## Ba2UMnO6 in Fm-3m
SOGGA11 results
remark: doubtful: the cell is unstable against strain in DFT
bulk modulus B0: 74 GPa

## Sc3Pd2Al4 in P-6, on the lattice of Sc3Pd2In4
r²SCAN results
bulk modulus B0: 54 GPa

## ordered Zr0.5Ti0.5FeIrGa in I-4
PET-OMat-S (machine-learned potential) results
bulk modulus B0: 206 GPa

## CrNb2AlC3 in R3m
PET-OMat-S (machine-learned potential) results
bulk modulus B0: 226 GPa

## ordered Sn0.4375Ge0.4375Si0.125 in P3m1
SevenNet-l3i5 (machine-learned potential) results
bulk modulus B0: 52 GPa

## La2GeBr2 in P-3m1, on the lattice of La2SiBr2
vdW-DF-C09 results
bulk modulus B0: 33 GPa

## LaAuCu2 in R3m
SevenNet-l3i5 (machine-learned potential) results
bulk modulus B0: 82 GPa

## Al2TiN3 in Cmmm
MACE-MPA-0 (machine-learned potential) results
bulk modulus B0: 238 GPa